Simulation summary

Q: What does r2SCAN on r2SCAN+rVV10 geometries give for an N atom (bonded to H, and to O and Al of the surface; donating an H bond to O) of intact adsorbed NH on clean α-Al2O3(0001) surface (0.73 nm⁻² coverage)?
A: The N Bader charge (ground state) is -0.89 e.

Task: estimate the r2SCAN on r2SCAN+rVV10 geometries result for an N atom (bonded to H, and to 3 Ru of the surface) of intact adsorbed NH on Ru(0001) with one hcp-bound O atom per four top-layer Ru atoms (2×2 periodicity) (0.99 nm⁻² coverage).
Answer: N Bader charge (ground state) -1.04 e, Bader atomic charge q(N) in the core-hole final state, hole charge counted -1.11 e and Bader electrons gained by the adsorbate upon core-hole creation (overestimates the charge transfer) 0.89